{"formula": "Pb2ZrTiO6", "sg": "Pmm2", "case": "In substituting for Pb, 1 in 8", "xc": "DFT (PBEsol)", "total spin moment ms of the cell [μ_B]": 1, "maximum local spin moment [μ_B]": 0.147}
{"formula": "WGeSi", "sg": "I4mm", "xc": "r2SCAN meta-GGA", "calculated electronic band gap [eV]": 0.00}
{"formula": "rhombohedral InLiAsCl", "sg": "R3m", "case": "(11-20) slab, 8.4 Å film", "xc": "SCAN", "ionization potential [eV]": 5.40}
{"formula": "SrCo2As2", "sg": "I4/mmm", "case": "(101) surface, 11.3 Å film", "xc": "RPBE", "magnetization M [μB per atom]": 0.00}
{"formula": "monoclinic Al3Zn2", "sg": "C2/m", "case": "(001) slab, 17.9 Å film", "xc": "DFT (PBEsol)", "avg. NN distance rNN [angstrom]": 2.760, "film thickness (nucleus to nucleus) [angstrom]": 16.74, "minimum distance between any two atoms [angstrom]": 2.737}
{"formula": "Pb3Sn2Se2S3", "sg": "C2/m", "xc": "r2SCAN meta-GGA", "average bond length from S to its 6 closest atoms [angstrom]": 2.971, "average bond length from Se to its 6 closest atoms [angstrom]": 3.043}
{"formula": "tetragonal CdHf2", "sg": "I4/mmm", "xc": "r²SCAN+rVV10", "formation enthalpy [eV per atom]": -0.10}
{"formula": "monoclinic ZrS2", "sg": "P21/c", "case": "(010) slab, 6.3 Å film", "xc": "PBE0@PBE", "calculated electronic band gap [eV]": 2.49, "observed": "bulk ZrS2 (phase not stated): band gap 1.68 eV (indirect)"}
{"formula": "monoclinic Sc2GeHfO7", "sg": "Cm", "case": "(010) slab, 13.2 Å film", "xc": "BLYP", "ionization potential [eV]": 6.50}
{"formula": "monoclinic Be2IBr3", "sg": "Cm", "xc": "PBE+D3(BJ)", "density [g/cm3]": 3.724, "avg. NN distance rNN [angstrom]": 2.226, "cell parameter a [angstrom]": 12.09, "lattice constant b [angstrom]": 5.605, "lattice constant c [angstrom]": 5.667, "conventional unit-cell parameter β [°]": 116.8}
{"formula": "NbSi2", "sg": "P3212", "case": "neutral Si vacancy, 27-atom cell, Nb-rich", "xc": "SevenNet-l3i5 (machine-learned potential)", "energy of formation [eV]": 0.99}
{"formula": "TiN", "case": "(001) slab, 4.2 Å film", "xc": "PW91", "remark": "doubtful: it includes the strain energy of another functional's geometry", "surface energy per unit area [J m-2]": 1.27}
{"formula": "trigonal Al2NP", "sg": "P3m1", "case": "(11-20) slab, 3.5 Å film", "xc": "DFT (PBEsol)", "E_vac − E_CBM [eV]": 3.16}
{"formula": "α-MoGe2", "case": "(010) slab, 7.0 Å film", "xc": "DFT (PBE)", "electron work function [eV]": 4.50}
{"formula": "GaAlO3", "sg": "R3m", "xc": "r²SCAN+D3(BJ)", "remark": "doubtful: it includes the strain energy of another functional's geometry", "formation enthalpy [eV per atom]": -2.58}
{"formula": "rhombohedral SnPbSe2", "sg": "R-3m", "case": "Sb incorporated on the Sn sublattice (SbSn), 1 in 7", "xc": "DFT (PBE)", "remark": "doubtful", "substitution energy E_sub [eV]": 0.61}
{"formula": "tetragonal InScYN3", "sg": "I4mm", "xc": "r2SCAN meta-GGA", "directionally averaged hole effective mass (harmonic mean) [m_e]": 0.405}
{"formula": "monoclinic Ge3Si2C", "sg": "Cm", "case": "neutral Si vacancy (VSi) (next to 1 C), 36-atom cell", "xc": "MS2", "near-Fermi-level density of states (DOS, window half-width ≈ 0.4 eV) [states/eV per atom]": 0.186}
{"formula": "B1 ScS", "xc": "DFT (PBEsol)", "near-Fermi-level density of states (DOS, window half-width ≈ 0.2 eV) [states/eV per atom]": 0.507, "Fermi-surface average of vF [10⁵ m/s]": 7.516}
{"formula": "Na6SO5", "sg": "P3", "xc": "DFT (PBEsol)", "mean clamped-ion dielectric constant": 2.838, "long-wavelength index of refraction (isotropic average)": 1.685}
{"formula": "B20 NiSi", "sg": "P213", "case": "(001) slab, 9.0 Å film", "xc": "r2SCAN meta-GGA", "electron work function [eV]": 4.81, "observed": "NiSi (Pnma): work function 4.7 eV"}
{"formula": "tetragonal ZrHf3Sr4O12", "sg": "P4/m", "xc": "DFT (PBE)", "calculated electronic band gap [eV]": 3.88}
{"formula": "tetragonal MoSiC2", "sg": "P-4m2", "case": "B incorporated on the C sublattice (BC), 12.5% B", "xc": "DFT (PBEsol)", "near-Fermi-level density of states (DOS, window half-width ≈ 0.4 eV) [states/eV per atom]": 0.540}
{"formula": "Ag", "case": "neutral lattice vacancy (VAg), 27-atom cell, from the pure elements", "xc": "rev-vdW-DF2", "remark": "doubtful: it includes the strain energy of another functional's geometry", "energy of formation [eV]": 1.04, "observed": "Ag (Fm-3m): vacancy formation energy 1.13 eV (monovacancy)"}
{"formula": "cristobalite-type BPO4", "case": "Si incorporated on the P sublattice (SiP), 1 in 5", "xc": "DFT (PBE)", "cell parameter a [angstrom]": 4.474, "lattice constant c [angstrom]": 6.800, "⟨dNN⟩ (dopant site, 4-fold coordination) [angstrom]": 1.626, "change in cell volume per atom [%]": 2.930}
{"formula": "trigonal Sn5SiGe6", "sg": "P31m", "case": "neutral Li interstitial (Li_i), 36-atom cell", "xc": "DFT (PBE)", "maximum change in position of a host atom [angstrom]": 0.068}
{"formula": "LiPt", "case": "(11-20) film, about 8 Å thick, with In for the outermost Li", "xc": "DFT (PBE)", "electron work function [eV]": 4.27}
{"formula": "CrSi", "sg": "P213", "xc": "DFT (PBEsol)", "cell parameter a [angstrom]": 4.548, "density [g/cm3]": 5.654, "avg. NN distance rNN [angstrom]": 2.285, "minimum distance between any two atoms [angstrom]": 2.285, "observed": "a = 4.629 Å (B20 (FeSi type), X-ray diffraction), density 5.38 g/cm³ (B20)"}
{"formula": "orthorhombic SnSiO4", "sg": "Cmmm", "xc": "DFT (PBE)", "remark": "doubtful: it includes the strain energy of another functional's geometry", "formation enthalpy [eV per atom]": -1.86}
{"formula": "MoRu2Ir2Al4", "sg": "P3m1", "case": "neutral Al vacancy (next to 6 Al and 4 Ir), 36-atom cell, from the pure elements", "xc": "MS2", "remark": "doubtful: it includes the strain energy of another functional's geometry", "energy of formation [eV]": 1.51}
{"formula": "cubic PbCoNb", "sg": "F-43m", "case": "(110) slab, 6.3 Å film", "xc": "DFT (PBE)", "surface energy per unit area [J m-2]": 1.86}
{"formula": "CuBr2", "sg": "C2/m", "case": "Al substituting for Cu, under -0.8% of biaxial strain in the (001) plane, 25% Al", "xc": "DFT-LDA", "remark": "doubtful: the average over energy may be far from the value at the Fermi level itself, and can even change the other way", "near-Fermi-level density of states (DOS, window half-width ≈ 0.4 eV) [states/eV per atom]": 0.521}